formula, space group, system, functional, remark, result, experiment
AlPu3, P4mm, -, DFT (PBEsol), -, volume 19.5 Å³ per atom, -
Pt3Zr2, I4/mmm, -, PET-MAD-S 1.6 (machine-learned potential), -, bulk modulus 146 GPa, -
ordered Ge0.75Si0.25C, P-6m2, +2% uniaxial deformation along [11-20], GW (G₀W₀@r2SCAN), -, calculated smallest direct gap 2.094 eV, -
MoSi3C4, Fmm2, Amm2 order, GFN1-xTB (tight binding), -, volume 12.1 Å³ per atom, -
M-carbon (C), C2/m, -, DFT (PBEsol), -, calculated band gap 3.42 eV, "C (diamond, Fd-3m): band gap = 5.45 eV (undoped)"
HfV2Se6, C2/m, -, DFT-LDA, doubtful: it includes the strain energy of another functional's geometry, energy of formation -0.89 eV per atom, -
Ca4RuO6, R-3c, -, DFT (PBEsol), -, volume 12.5 Å³ per atom, -
K2GeBr6, I4/m, -, r2SCAN meta-GGA, -, onset of strong absorption (10 per μm) 2.389 eV; reflectance at 589 nm 14.36 %; refractive index at 589 nm 2.164; extinction coefficient at 589 nm 0.312; refractive index at 193 nm 2.392; extinction coefficient at 193 nm 0.532, -
Mn3V6TiZr2, Immm, -, r2SCAN meta-GGA, -, volume 14.2 Å³ per atom, -
Ag6AsPS6, R3, under 1.5 GPa pressure, r2SCAN meta-GGA, -, mean electron mass 0.47 electron masses, -
CdAgNaSeS, P3m1, -1.5% uniaxial deformation along [1-100], r2SCAN meta-GGA, -, volume 22.8 Å³ per atom, -
MgPb3SnTe5, R3m, -, MACE-MPA-0 (machine-learned potential), -, lowest optical phonon at the zone centre (negative if imaginary) 29.03 cm⁻¹, -
Ti3VCr2N2, P-3m1, -, MVS, doubtful, net moment 0.62 μB per atom, -
BaSrZr2O6, P4/mmm, -, DFT (PBEsol), -, calculated band gap 3.22 eV, -
IrCo3Au4Te8, R-3m, -, r2SCAN meta-GGA, -, energy of formation -0.09 eV per atom, -
C10H8N2, P21/c, +1% uniaxial deformation along [001], r2SCAN+D3(BJ), doubtful, hole mass (harmonic mean over directions) 3.758 m_e, -